DFT results

C3 Ti1 V3 (R3m, no. 160), under biaxial strain of -1.5% in the (0001) plane | PBEsol | density of states within about 0.2 eV of the Fermi level: 0.638 states/eV per atom | energy relative to the unstrained cell: 5.704 meV/atom | mean in-plane stress, positive in tension: -6.502 GPa
Ba1 Cu1 O6 S1 (P312, no. 149) | r2SCAN | density of states within about 0.2 eV of the Fermi level: 0.423 states/eV per atom | spin polarisation near the Fermi level: 99.82 % | largest spin moment on one atom: 0.453 μB
Co1 Ga3 Ge2 Sc3 (P-62m, no. 189), -0.75% strain applied along the [1-100] axis | r2SCAN | density of states within about 0.2 eV of the Fermi level: 0.282 states/eV per atom | energy relative to the unstrained cell: 0.493 meV/atom | uniaxial stress, positive in tension: -1.257 GPa
In2 Mg5 Pd1 (I4/mmm, no. 139), under biaxial strain of -1% in the (001) plane | SCAN (remark: doubtful) | density of states within about 0.2 eV of the Fermi level: 0.311 states/eV per atom
Al1 Au1 (P21/m, no. 11), +0.5% strain applied along the [001] axis | HISS | density of states within about 0.2 eV of the Fermi level: 0.182 states/eV per atom
Sc2IrZn (Fm-3m) | LDA (VWN) | density of states within about 0.2 eV of the Fermi level: 0.557 states/eV per atom | mean Fermi velocity: 5.139 10⁵ m/s
theta-tantalum(III) nitride, sheared by +2.25% between the [1-100] and [11-20] axes | rev-vdW-DF2 | density of states within about 0.2 eV of the Fermi level: 0.026 states/eV per atom | energy relative to the unstrained cell: 3.891 meV/atom | shear stress: 5.223 GPa
C1 N1 Nb1 Zr1 (Pmma, no. 51), under biaxial strain of -0.5% in the (001) plane | HISS | density of states within about 0.2 eV of the Fermi level: 0.148 states/eV per atom
Cu1 Mo2 Nb3 (P4/mmm, no. 123) | HISS | density of states within about 0.2 eV of the Fermi level: 0.676 states/eV per atom
Ca1 Cu3 O4 (Cmmm, no. 65), -1.5% strain applied along the [010] axis | r2SCAN (remark: doubtful: the run may have ended in a false, metastable or unconverged electronic or spin state) | density of states within about 0.2 eV of the Fermi level: 0.378 states/eV per atom
Ge1 S3 Sn1 (P-31m, no. 162) | r2SCAN+rVV10 | density of states within about 0.2 eV of the Fermi level: 0.432 states/eV per atom | shear modulus (Hill average): 16.04 GPa | Young's modulus (Hill average): 41.32 GPa | elastic constant C11: 88.64 GPa | elastic constant C12: 34.35 GPa | elastic constant C13: 11.74 GPa
Ag2 Cu1 N1 (C2/m, no. 12) | r2SCAN | density of states within about 0.2 eV of the Fermi level: 0.357 states/eV per atom
In3 Pt4 Y2 (P-3m1, no. 164) | r2SCAN-L | density of states within about 0.2 eV of the Fermi level: 0.465 states/eV per atom
NiS2 (P63mc), -3.6% uniaxial strain along [11-20] | LDA | density of states within about 0.2 eV of the Fermi level: 0.396 states/eV per atom
Al1 Cu2 Sc2 (Immm, no. 71) | HSE06 | density of states within about 0.2 eV of the Fermi level: 0.600 states/eV per atom
molybdenum mononitride (MoN) (P63/mmc, no. 194), sheared by +4.5% between the [0001] and [11-20] axes | OFR2 | density of states within about 0.2 eV of the Fermi level: 0.394 states/eV per atom
Ag1 F3 Mn1 (Pm-3m, no. 221) | r2SCAN | density of states within about 0.2 eV of the Fermi level: 0.179 states/eV per atom | spin polarisation near the Fermi level: 75.73 % | largest spin moment on one atom: 4.524 μB
Cs1 Mn1 O2 (Fd-3m, no. 227) | LDA | density of states within about 0.2 eV of the Fermi level: 0.549 states/eV per atom | spin polarisation near the Fermi level: -3.93 % | largest spin moment on one atom: 3.400 μB
In1 Pb1 Sb1 (P63mc, no. 186), under biaxial strain of +1.5% in the (0001) plane | r2SCAN+rVV10 (remark: doubtful) | density of states within about 0.2 eV of the Fermi level: 0.363 states/eV per atom
Cr1 Ru8 (I4/mmm, no. 139) | HSE06 | density of states within about 0.2 eV of the Fermi level: 0.838 states/eV per atom | shear modulus (Hill average): 179.3 GPa | Young's modulus (Hill average): 458.5 GPa | elastic constant C11: 634.1 GPa | elastic constant C12: 131.2 GPa | elastic constant C13: 264.5 GPa
Co1 Ni1 Pt1 Si3 (Pmm2, no. 25), under biaxial strain of +1% in the (100) plane | TPSS | density of states within about 0.2 eV of the Fermi level: 0.543 states/eV per atom
Cu6 Ni1 (C2/m, no. 12), -0.75% strain applied along the [010] axis | r2SCAN | density of states within about 0.2 eV of the Fermi level: 0.413 states/eV per atom | energy relative to the unstrained cell: 0.289 meV/atom | uniaxial stress, positive in tension: -1.215 GPa
Al2 Cu1 Ti3 (P-3m1, no. 164) | MVS | density of states within about 0.2 eV of the Fermi level: 0.752 states/eV per atom
Nb1 Ru2 Ti3 (P4/mmm, no. 123), keeping the Ti3NbCo2 lattice | PBEsol | density of states within about 0.2 eV of the Fermi level: 0.584 states/eV per atom | shear modulus (Hill average): 99.86 GPa | Young's modulus (Hill average): 264.3 GPa | elastic constant C11: 431.7 GPa | elastic constant C12: 189.0 GPa | elastic constant C13: 169.8 GPa